Crystal; Space group; System; Theory; Remark; ω_max(Γ) [1/cm]
Rb2TlI3; Immm; (001) biaxial strain, ε = -1.5%; LDA; without LO-TO splitting; 113
Hg3As2I2; P-1; using the Hg3Sb2I2 cell parameters; r²SCAN+D3(BJ); without LO-TO splitting; 217
ordered InAs0.8Sb0.2; R3m; at p = 2 GPa; PET-OMAD-S (machine-learned potential); without LO-TO splitting; 227
RbYS2; P6_3/mmc; ε_biax = +2.25% in the (10-10) plane, all other strains zero; HSE06; without LO-TO splitting; 305